Simulation summary

Q: What does MACE-MPA-0 (machine-learned potential) give for Mg₂Cd₃SeTe₄ (No. 160)?
A: The frequency of the lowest Γ-point optical mode (negative values denote imaginary frequencies) is 20.88 cm^-1.

Q: What does PET-OMat-S (machine-learned potential) give for Cs2NiCl5 (I4mm)?
A: The frequency of the lowest Γ-point optical mode (negative values denote imaginary frequencies) is 38.40 cm^-1.